Computed values

r2SCAN+rVV10 run on Cs2MnSiSe4 (Fddd) finished: Curie–Weiss θ = -46 K